Simulation summary

willemite (zinc orthosilicate) / r²SCAN / static permittivity 6.9 [experimental value: static permittivity 6.6 (willemite, ceramic, millimetre-wave frequency)]
Ba3Te2Se in P-3m1, trigonal, p-type transport / HSE06+SOC / Seebeck coefficient at 900 K (doping 1e+18 per cm³) 636 μV/K / Seebeck coefficient at 900 K (doping 1e+19 per cm³) 439 μV/K / Seebeck coefficient at 900 K (doping 1e+20 per cm³) 251 μV/K / Seebeck coefficient at 900 K (doping 1e+21 per cm³) 110 μV/K